Q: What does PBEsol on rescaled r2SCAN geometries give for the H_i-O_i defect pair in Cu (copper) in Fm$\bar{3}$m, no. 225 (periodic simulation cell of 108 sites) (remark: not checked against measurements; only an order of magnitude, with no vibrational entropy)?
A: The log10 of the equilibrium pairing constant (the pairs' concentration over the product of the lone atoms', all per host atom, in dilute solution at 100 °C) is 1.8 and the log10 of the equilibrium pairing constant (the pairs' concentration over the product of the lone atoms', all per host atom, in dilute solution at 400 °C) is 1.7.